Calculated properties

## RhCaGe₃ [Pm3̄n], (2 1 1) facet
r2SCAN results
surface energy γ: 1.0 J/m^2

## monoclinic ZrO₂, (1 1 1̄) facet
r2SCAN results
surface energy γ: 1.2 J/m^2
measured: ZrO2 (monoclinic, P21/c): mean surface energy = 1.9 J/m² (surface enthalpy, derived from experimental data)

## TiMgO₂ [P6̄m2], (202̄1) facet
r2SCAN results
remark: may be polar
surface energy γ: 1.5 J/m^2

## spinel Al₂CdS₄, (2 1 0) facet
r2SCAN+rVV10 results
surface energy γ: 0.8 J/m^2